[DFT (r2SCAN)] BaAg₂Sn₂ in I4/mmm, Mn in dilute solid solution (remark: it replaces Ag; with a chemical potential of -0.04 eV for the replaced atom): solution energy relative to the elemental solute = 0.12 eV
[DFT (r2SCAN)] Ti₃AlC₄ in Pm3̄m, Zn in dilute solid solution (remark: it replaces C; with a chemical potential of 0.0 eV for the replaced atom): solution energy relative to the elemental solute = 0.96 eV
[DFT (r2SCAN)] Nb₄N₅ in I4/m, P in dilute solid solution (remark: it replaces Nb; with a chemical potential of -2.73 eV for the replaced atom): solution energy relative to the elemental solute = 2.05 eV
[DFT (r2SCAN)] Y₃NiIr₂In₃ in P6̄2m, Si in dilute solid solution (remark: it replaces In; with a chemical potential of -0.73 eV for the replaced atom): solution energy relative to the elemental solute = -1.07 eV
[DFT (r2SCAN)] Nb3Se4 in P63/m, dilute Cu solute (remark: it replaces Nb; with a chemical potential of -0.83 eV for the replaced atom): solution energy relative to the elemental solute = 1.04 eV
[DFT (r2SCAN)] TiFe6Ge6 in P6/mmm, dilute Ba solute (remark: it replaces Ti; with a chemical potential of -1.44 eV for the replaced atom): solution energy relative to the elemental solute = 1.54 eV
[DFT (r2SCAN)] Ru₇IrO₁₆ in Immm, Bi in dilute solid solution (remark: it replaces Ir; with a chemical potential of -0.73 eV for the replaced atom): solution energy relative to the elemental solute = -0.27 eV
[DFT (r2SCAN)] C15 LaNi₂, Sn in dilute solid solution (remark: it replaces La; with a chemical potential of -0.23 eV for the replaced atom): solution energy relative to the elemental solute = -0.43 eV
[DFT (r2SCAN)] Rh₄Si₅ in P2₁/m, Ga in dilute solid solution (remark: it replaces Si; with a chemical potential of -0.1 eV for the replaced atom): solution energy relative to the elemental solute = -0.26 eV
[r2SCAN+rVV10] stannite-type Cu₂HgSnTe₄, Al in dilute solid solution (remark: it replaces Sn; with a chemical potential of -0.5 eV for the replaced atom): solution energy relative to the elemental solute = -1.30 eV
[DFT (r2SCAN)] YPd₅Al₂ in I4/mmm, Si in dilute solid solution (remark: it replaces Al; with a chemical potential of -1.57 eV for the replaced atom): solution energy relative to the elemental solute = -0.81 eV
[DFT (r2SCAN)] full-Heusler MgPd₂Sb, Pt in dilute solid solution (remark: it replaces Pd; with a chemical potential of -0.49 eV for the replaced atom): solution energy relative to the elemental solute = -0.35 eV
[DFT (r2SCAN)] NiSi2 in Fm-3m, dilute Ga solute (remark: it replaces Si; with a chemical potential of -0.1 eV for the replaced atom): solution energy relative to the elemental solute = -0.45 eV
[DFT (r2SCAN)] α-Zr in P63/mmc, dilute La solute (remark: it replaces Zr): solution energy relative to the elemental solute = 0.77 eV, solution enthalpy at the solid solubility limit = 0.77 eV, ΔV on adding the solute = 8.9 Å³ per solute atom, strongest impurity–vacancy binding energy (vacancy on a neighbouring site) = 0.48 eV
[DFT (r2SCAN)] TaNiB₂ in Pnma, Si in dilute solid solution (remark: it replaces B; with a chemical potential of -0.69 eV for the replaced atom): solution energy relative to the elemental solute = 0.94 eV
[DFT (r2SCAN)] CaMg₂Au in Cmcm, Sn in dilute solid solution (remark: it replaces Au; with a chemical potential of -1.71 eV for the replaced atom): solution energy relative to the elemental solute = -0.98 eV
[DFT (r2SCAN)] NbN in Fm-3m, dilute Cu solute (remark: it replaces Nb; with a chemical potential of -0.69 eV for the replaced atom): solution energy relative to the elemental solute = 1.50 eV
[DFT (r2SCAN)] Ti5Si3 in P63/mcm, dilute V solute (remark: it replaces Ti; with a chemical potential of -0.71 eV for the replaced atom): solution energy relative to the elemental solute = -0.67 eV
[DFT (r2SCAN)] CaGaN in P4/nmm, Al in dilute solid solution (remark: it replaces Ga; with a chemical potential of -0.5 eV for the replaced atom): solution energy relative to the elemental solute = -0.76 eV
[DFT (r2SCAN)] TmMn₁₂ in I4̄m2, Ta in dilute solid solution (remark: it replaces Mn; with a chemical potential of 0.0 eV for the replaced atom): solution energy relative to the elemental solute = 0.33 eV
[DFT (r2SCAN)] B2 FeCo in Pm-3m, dilute Al solute (remark: it replaces Fe; with a chemical potential of -0.43 eV for the replaced atom): solution energy relative to the elemental solute = -1.13 eV
[r2SCAN+rVV10] In₃Te₄ in R3̄m, Al in dilute solid solution (remark: it replaces In; with a chemical potential of -0.52 eV for the replaced atom): solution energy relative to the elemental solute = -0.52 eV
[DFT (r2SCAN)] Y₃Cu₄Ge₄ in Immm, dilute germanium-site boron (BGe) (remark: with a chemical potential of -0.69 eV for the replaced atom): solution energy relative to the elemental solute = 0.88 eV
[DFT (r2SCAN)] ScPd2Ga in Fm-3m, dilute Mn solute (remark: it replaces Sc; with a chemical potential of -1.38 eV for the replaced atom): solution energy relative to the elemental solute = -0.22 eV
[DFT (r2SCAN)] IrSn4 in P3121, dilute Pd solute (remark: it replaces Ir; with a chemical potential of -0.89 eV for the replaced atom): solution energy relative to the elemental solute = -0.70 eV
[DFT (r2SCAN)] stannite-type Cu₂HgSnSe₄, Mn in dilute solid solution (remark: it replaces Hg; with a chemical potential of -0.16 eV for the replaced atom): solution energy relative to the elemental solute = -1.40 eV
[DFT (r2SCAN)] MnPt in P4/mmm, dilute Mg solute (remark: it replaces Mn; with a chemical potential of -1.23 eV for the replaced atom): solution energy relative to the elemental solute = -1.38 eV
[DFT (r2SCAN)] D022 titanium trialuminide in I4/mmm, Zr in dilute solid solution (remark: it replaces Ti; with a chemical potential of -1.72 eV for the replaced atom): solution energy relative to the elemental solute = -1.80 eV
[DFT (r2SCAN)] C15 TaCo₂ in Fd3̄m, Cu in dilute solid solution (remark: it replaces Ta; with a chemical potential of -0.41 eV for the replaced atom): solution energy relative to the elemental solute = 0.09 eV
[DFT (r2SCAN)] MgAg₂In in Fm3̄m, Si in dilute solid solution (remark: it replaces In; with a chemical potential of -0.15 eV for the replaced atom): solution energy relative to the elemental solute = 0.86 eV
[DFT (r2SCAN)] SRO (SrRuO₃) in Pnma, As in dilute solid solution (remark: it replaces Ru; with a chemical potential of -1.27 eV for the replaced atom): solution energy relative to the elemental solute = -1.07 eV
[DFT (r2SCAN)] IrO2 in P42/mnm, dilute Ru solute (remark: it replaces Ir; with a chemical potential of -0.65 eV for the replaced atom): solution energy relative to the elemental solute = -1.47 eV